Np3Si (space group I4/mmm) by r2SCAN meta-GGA -> formation energy -0.3 eV atom⁻¹
tetragonal Cu3AlTe4 (space group I-42m) by BEEF-vdW -> formation energy -0.2 eV atom⁻¹
monoclinic Sr5C2Te (space group Cm) by r2SCAN meta-GGA -> formation energy -0.4 eV atom⁻¹
Mn2C (space group Pnnm) by r2SCAN+rVV10 -> formation energy -0.1 eV atom⁻¹
Pt2P (space group P21), no spin by r2SCAN meta-GGA -> formation energy -0.4 eV atom⁻¹
tetragonal CdGeN2 (space group P4_12_12) by r2SCAN+rVV10 -> formation energy -0.1 eV atom⁻¹
tetragonal Cs4SiBr3 (space group P-42m) by r2SCAN meta-GGA -> formation energy -1.5 eV atom⁻¹
orthorhombic CoRhSi (space group Pnma) by r2SCAN meta-GGA -> formation energy -0.6 eV atom⁻¹